Simulation summary

Pd in place of one Mo atom 1.5 Å below the Si-terminated Mo3Si(110) surface, Pd relaxes off the site
functional: rev-vdW-DF2
height of Pd above the clean surface's top atoms: 0.05 Å
displacement of Pd from the lattice site: 1.58 Å
distance from Pd to the nearest Si: 2.34 Å
distance from Pd to the nearest Mo: 2.75 Å
Bader charge of Pd: -0.72 e
largest displacement of a host atom: 0.19 Å

titanium disilicide (space group Fddd), Cd impurity, rich limits set by the pure elements or spontaneous vacancies, ignoring other compounds
functional: r2SCAN meta-GGA
remark: not checked against measurements
equilibrium activation energy of diffusion as an interstitial, from its most stable site (Ti-rich): 3.79 eV
equilibrium activation energy of diffusion as an interstitial, from its most stable site (Si-rich): 2.99 eV

ruthenium monoaluminide (space group Pm-3m), iodine trapped by the aluminum vacancy, I next to 8 Ru and 6 Al, including the vacancy's formation, I taken from HI with release of H2, removed Al referred to the pure element
functional: r2SCAN+rVV10 on rescaled r2SCAN geometries
remark: not checked against measurements
solution energy (without zero-point energy): 3.24 eV
solution energy (with zero-point energy from r2SCAN): 3.26 eV

Hf(NEtMe)4 adsorbed on bare β-Si3N4(0001), coverage 0.67 per nm², intact
functional: rev-vdW-DF2//r2SCAN+rVV10
remark: not checked against measurements; partly dissociated, with a bond stretched by over 18%; the surface is metastable, as it has a lower form
adsorption energy (negative if bound): -7.37 eV

α-aluminium oxide (space group R-3c), La_{Al}–Zn_{Al} complex, charge 0, spin 1/2, about C1 symmetry, nucleus: Al with 6 O at 1.85 to 1.98 Å, 1.85 Å from the atom with the most spin
functional: HSE06 hybrid DFT
remark: the sign means little, as η is near 1
quadrupole coupling eQVzz/h of ²⁷Al: 2.50 MHz
field-gradient asymmetry η: 0.90

HMe-amd adsorbed on Al/Cu-terminated θ-CuAl2(101), HMe-amd: N,N'-dimethylacetamidine
functional: detailed balance with unit sticking on rev-vdW-DF2
remark: this method missed its lab check on binding energies
log10 of the desorption rate constant in s⁻¹ (200 °C): 2.8
log10 of the desorption rate constant in s⁻¹ (300 °C): 5.4
log10 of the desorption rate constant in s⁻¹ (400 °C): 7.1

cubic yttrium(III) oxide, F_{O}–N_{O} complex, charge 0, atom: F with 4 Y at 2.31 to 2.52 Å, 4 O at 2.88 to 2.99 Å and 1 N at 2.99 Å, part of the defect
functional: r2SCAN meta-GGA
Bader charge of F (ground state): -0.87 e

tungsten mononitride (space group Pm-3m), sulfur diffusing interstitially, at rest S takes a site of N and pushes that atom out
functional: PBEsol + harmonic transition-state theory on rescaled r2SCAN geometries and vibrations
remark: not checked against measurements; the lowest interstitial has a host atom off its site, which may take a high barrier to reach; in the undisturbed crystal it would dissolve less, bind to vacancies more strongly and perhaps move faster; one saddle of the network is mostly a move of host atoms, with an assumed prefactor; a lower path may have been missed; most of the impurity would be trapped at vacancies, so a measured diffusivity would be lower
log10 of the diffusivity in m²/s (100 °C): -63.3
log10 of the diffusivity in m²/s (400 °C): -38.2
log10 of the diffusivity in m²/s (800 °C): -26.6
activation energy of diffusion (Arrhenius slope at 400 °C): 4.16 eV
log10 of the diffusion prefactor D0 in m²/s (400 °C): -7.1

hydroxylated monoclinic HfO2(-111), with 2.3 terminal OH and 2.3 bridging OH per nm², reaction OH* + MeOH → OMe* + H2O (surface group's replacement), 1.31 nm² cell
functional: HSE06-D3(BJ)//r2SCAN+rVV10
calculated gap of the thin slab with its surface states (before the step): 5.93 eV
highest occupied level of the slab (before the step, relative to vacuum): -7.76 eV
lowest unoccupied level of the slab (before the step, relative to vacuum): -1.83 eV
calculated gap of the thin slab with its surface states (after the step, with any gaseous product gone): 5.48 eV
highest occupied level of the slab (after the step, with any gaseous product gone, relative to vacuum): -7.06 eV
lowest unoccupied level of the slab (after the step, with any gaseous product gone, relative to vacuum): -1.58 eV

Ga vacancy near the interface of amorphous SiO2 on amorphous InGaZnO4, 2.6 Å into the amorphous InGaZnO4 from interface 1
functional: r2SCAN meta-GGA
remark: one site in one model; the glass itself may hold the carrier; the defect moves or rebonds away from this site; includes a wider rearrangement of the stack; the same calculation in HSE06 missed its lab check
transition level above valence band of amorphous InGaZnO4 (+2/-1): 0.28 eV

TiRu (space group Pm-3m), La impurity, rich limits set by the pure elements or spontaneous vacancies, ignoring other compounds
functional: RPBE on r2SCAN geometries
remark: the same calculation in r2SCAN missed its lab check; this route is in doubt
equilibrium activation energy of diffusion by Ti vacancies, from its most stable site (Ru-rich): 3.91 eV
equilibrium activation energy of diffusion by Ti vacancies, from its most stable site (Ti-rich): 5.40 eV

α-quartz SiO2 (space group P3221), Hf on Si's site next to P on Si's site, charge 0, spin 1/2, about C1 symmetry, nucleus: Si with 4 O at 1.61 to 1.62 Å, 3.04 Å from the atom with the most spin
functional: DD-PBE0 on HSE06 geometries
remark: this charge is never the stable one; the isotropic part lacks core polarization
isotropic ²⁹Si hyperfine coupling a: -31.5 MHz
axial ²⁹Si hyperfine coupling b (A∥ = a + 2b): -3.13 MHz